Computed values

Compound  System  Method  Remark  Result
H2 on the (321) surface of molybdenum precovered with 10.8 fluorine atoms per nm²  1.11 nm² cell  r2SCAN+rVV10//rev-vdW-DF2  the same calculation in rev-vdW-DF2 missed its lab check on clean surfaces  E_ads (negative if bound) -0.08 eV
quartz-type germanium(IV) oxide  P on the O site (P_{O})  r2SCAN with HSE06 band edges  the host's gap may be too narrow; this method missed its lab check  (+1/0) level relative to the valence band maximum 3.33 eV; (+1/0) level's depth below the conduction band minimum 2.16 eV; (0/−1) level relative to the valence band maximum 4.22 eV; (0/−1) level's depth below the conduction band minimum 1.26 eV
SiO2/Si0.75Ge0.25(001) strained to Si  Si dangling bond (backed by two Si and one Ge, a centre of the Pb family) near the interface, 0.9 Å into the Si0.75Ge0.25 from interface 1, total charge 0, reaction: Si• + H2 → Si-H + H  r2SCAN+rVV10  one path at one site in one model; the released atom ends up bonded, not free; the same calculation in HSE06 missed its lab check  forward energy barrier 1.13 eV
an O vacancy in amorphous In-Zn oxide (In:Zn = 1:1)  mean over samples  DD-PBE0  a learned potential made the glass; not checked against measurements; some of its traps are shallow in r2SCAN, and may ionise in a larger cell  E_CBM − ε(+2/0), each charge state in its own ground-state site -0.08 eV